Computed values

compound	case	theory	remark	surface-normal component of the infrared intensity per cell [km/mol]
(101)-oriented alpha-cristobalite SiO2 with 4.9 Q3 Si-OH surface sites per nm²	band of the O-C stretch of CH3 bonded to O (mixed with the Hf-O stretch of O bonded to C and Hf; the higher in wavenumber of 2 such; one mode per cell) at the reacting site after the step O-Hf(OMe)3* + H2S → O-Hf(OMe)2(SH)* + MeOH (earlier: Hf(OMe)4 monomer binds at O-H and loses OMe as MeOH), cell covering 1.6 square nanometres	r2SCAN+rVV10	not checked against measurements; the product may have lower forms	72